First-principles data

When the (100) surface of La5GaSe4 in I4/m (9.6 Å film) is calculated with HISS, the calculated band gap is 0.00 eV.